DFT results

Within HSE03, SrFeCoP2 (I-4m2, #119) is found to have a V/N of 16.0 A^3/atom.
Within SevenNet-0 (machine-learned potential), Hf4C3S (Cmmm, #65) is found to have a V/N of 13.6 A^3/atom.
Within DFT (PBEsol), ordered Al0.5Ga0.5Te (P4/nmm, #129) (superlattice period 2 + 2) is found to have a V/N of 24.4 A^3/atom.
MgLa2N2 (I4/mmm, #139) was studied in r2SCAN meta-GGA, where its V/N equals 19.4 A^3/atom.
Ni2MnFe (P4/mmm, #123) (superlattice period 1 + 1) was studied in MEAM (force field) (remark: not the ground state), where its V/N equals 11.6 A^3/atom.
Within HSE06 hybrid DFT, ordered ZnSn0.5Ge0.5As2 (Pc, #7) (superlattice period 2 + 2) (remark: doubtful: a label or description may not fit the structure that was computed) is found to have a V/N of 24.1 A^3/atom.
Within SOGGA11, ordered Pd2AgZn0.5Hg0.5 (P4/mmm, #123) (superlattice period 1 + 1) is found to have a V/N of 16.7 A^3/atom.
ordered Ba0.5Ca0.5Pt2BiSb (Pm, #6) (superlattice period 1 + 1) was studied in DFT (PBEsol), where its V/N equals 24.0 A^3/atom.
Within PET-MAD-S 1.6 (machine-learned potential), Cd3Hg3S4Se2 (P1, #1) (superlattice period 1 + 1) is found to have a V/N of 26.9 A^3/atom.
Fe2Pt2NiAuCu2 (P-4m2, #115) (superlattice period 1 + 1) was studied in MS1, where its V/N equals 13.1 A^3/atom.
TaTiSi (P4/mbm, #127) (superlattice period 1 + 1) was studied in PET-MAD-S 1.6 (machine-learned potential), where its V/N equals 15.7 A^3/atom.
ZnWN2 (P6_3mc, #186) was studied in WC, where its V/N equals 10.6 A^3/atom.
ordered Zr0.5Ti0.5SiO4 (I-4m2, #119) (superlattice period 1 + 1) was studied in SevenNet-l3i5 (machine-learned potential), where its V/N equals 10.7 A^3/atom.
half-Heusler TmPdSb was studied in r2SCAN meta-GGA, where its V/N equals 23.6 A^3/atom.
NaBC (P6_3/mmc, #194) was studied in WC, where its V/N equals 9.5 A^3/atom.
Within PET-OMat-S (machine-learned potential), ordered Mg0.5Cd0.5Y3Al2 (P4/mmm, #123) (superlattice period 2 + 2) is found to have a V/N of 24.5 A^3/atom.
Within MACE-MPA-0 (machine-learned potential), ordered Ba0.5Sr0.5Ga3Al (Pmn2_1, #31) (superlattice period 2 + 2) is found to have a V/N of 22.7 A^3/atom.
Within r2SCAN+D3(BJ), ordered Ta0.5Nb0.5S2 (P3m1, #156) (superlattice period 2 + 2) is found to have a V/N of 19.1 A^3/atom.
Sr4Hg3Ga (Pmm2) was studied in r2SCAN+D3(BJ)-ATM, where its V/N equals 32.1 A^3/atom.
InAl2NAsP (Pm, #6) (superlattice period 1 + 1) was studied in revTPSS, where its V/N equals 19.5 A^3/atom.
Within HSE06 hybrid DFT, ordered Si0.5Ge0.5S2 (I-4, #82) (superlattice period 1 + 1) is found to have a V/N of 23.4 A^3/atom.
Within mBEEF, SrMgPF (P4/nmm, #129) is found to have a V/N of 20.1 A^3/atom.
Within MACE-MPA-0 (machine-learned potential), TaNbRu2Co2Al2 (P-4m2) (1 + 1 superlattice) is found to have a V/N of 14.0 A^3/atom.
CoPdSi2 (Pmn2_1, #31) (superlattice period 2 + 2) was studied in SOGGA, where its V/N equals 12.8 A^3/atom.